DFT results

At the PBEsol ΔSCF on r2SCAN+rVV10 geometries level, a surface Hf atom (bonded to 4 O and 2 F, and to Cl of the adsorbate; 1.0 Å below the adsorbate-free surface's top heavy atom) beside intact adsorbed ZrCl4 on fluorinated monoclinic HfO2(001), with 7.6 bridging F per nm² (coverage 0.95 per nm²) (remark: its lab check passed, but had no case like this; one of several forms of this termination; the surface is metastable, as it has a lower form; less sure for a transition metal in a compound) shows a hafnium 4f7/2 core-electron binding energy shift (ΔCEBE) from the same level in the substrate of 0.05 eV.
According to r2SCAN ΔSCF on r2SCAN+rVV10 geometries, a Hf atom (bonded to 3 N and C, and to 3 Co and Si of the surface) of intact adsorbed HfCp(NMe2)3 on bare CoSi2(111), ending in a Si-Co-Si trilayer (coverage 0.91 per nm²) (remark: not checked against measurements; partly dissociated, with a bond stretched by over 18%; less sure for a transition metal in a compound) has a core-level Hf 4f7/2 binding-energy shift (relative to Hf bonded to 3 N and 5 C in gaseous HfCp(NMe2)3, after adding the adsorbate-free surface's work function) of 0.77 eV, an initial-state part of the Hf 4f7/2 shift (relative to Hf bonded to 3 N and 5 C in gaseous HfCp(NMe2)3, after adding the adsorbate-free surface's work function) of 3.17 eV and a final-state (screening) part of the Hf 4f7/2 shift (relative to Hf bonded to 3 N and 5 C in gaseous HfCp(NMe2)3, after adding the adsorbate-free surface's work function) of -2.40 eV.
At the r2SCAN ΔSCF on r2SCAN+rVV10 geometries level, a Hf atom (in C6H18HfN3; bonded to 3 N, and to 3 Pt of the surface) of the adsorbed product of the step Hf(NMe2)4 → Hf(NMe2)3* + NMe2* on pristine platinum (111) substrate (θ = 0.94 nm⁻²) (remark: not checked against measurements; the program warned about the relaxation's electronic state; the product may have lower forms; less sure for a transition metal in a compound) shows a ΔBE(Hf 4f7/2) + Φ(adsorbate-free surface), relative to Hf coordinated to 4 N in gaseous Hf(NMe2)4 of 0.63 eV, an initial-state part of the Hf 4f7/2 shift (relative to Hf bonded to 4 N in gaseous Hf(NMe2)4, after adding the adsorbate-free surface's work function) of 2.69 eV and a final-state (screening) part of the Hf 4f7/2 shift (relative to Hf bonded to 4 N in gaseous Hf(NMe2)4, after adding the adsorbate-free surface's work function) of -2.06 eV.